Q: What does HSE06 give for LaRh2Si2N in I4/mmm, tetragonal (remark: without LO-TO splitting)?
A: The highest zone-center phonon frequency is 985 cm⁻¹.

Task: estimate the SOGGA result for the Li-Hf-Pd-Ga compound LiHfPdGa in F-43m, cubic.
Answer: bulk modulus 135 GPa

Task: estimate the PBEsol result for MgIn2HfO6 in R3 (-4.5% uniaxial strain along [11-20], other dimensions held).
Answer: energy relative to the unstrained cell 22.20 meV/atom and uniaxial stress, positive in tension -13.38 GPa

Task: estimate the PBEsol result for RbHgBiBr5Cl in P1, triclinic.
Answer: formation energy -1.04 eV per atom

Q: What does optB86b-vdW give for B6AsP3Sb2 in P1, triclinic?
A: The mean electron effective mass is 0.30 electron masses.

Task: estimate the DD-RSH-CAM result for the indium aluminum nitride InAl3N4 in Pm, monoclinic (+1% equibiaxial strain in (010)).
Answer: computed band gap 3.68 eV

Task: estimate the MACE-MPA-0 (machine-learned potential) result for the lithium zinc scandium selenide LiZn2ScSe4 in I-42m, tetragonal.
Answer: elastic constant C44 18.78 GPa, Poisson's ratio (Hill average) 0.339, longitudinal speed of sound in a polycrystal 3.818 km/s, transverse speed of sound in a polycrystal 1.886 km/s and elastic Debye temperature 215.6 K

Q: What does HSE06 give for the hafnium titanium carbide HfTi3C2 in Pm, monoclinic?
A: The volume is 13.9 Å³ per atom.

Task: estimate the PET-MAD-S 1.6 (machine-learned potential) result for the hafnium zirconium oxide HfZr3O8 in C222, orthorhombic (remark: without LO-TO splitting).
Answer: highest zone-center phonon frequency 801 cm⁻¹

Q: What does r2SCAN give for the Zr-Ru-Pt compound Zr3RuPt2 in P4/mmm, tetragonal?
A: The lattice constant a is 3.251 Å, the lattice constant c is 10.36 Å, the density is 11.61 g/cm³, the mean distance to the nearest neighbour is 2.844 Å and the mean distance from Zr to its 8 nearest neighbours is 2.876 Å.

Q: What does PBEsol give for the La-Mg compound LaMg3 in P63/mmc, hexagonal?
A: The formation energy is -0.08 eV per atom.
Measurements on LaMg3 (Fm-3m) find a formation enthalpy of -12.9 kcal/mol (298 K).

Q: What does PBEsol give for InSbSe2 in P4/mmm, tetragonal?
A: The computed band gap is 0.00 eV.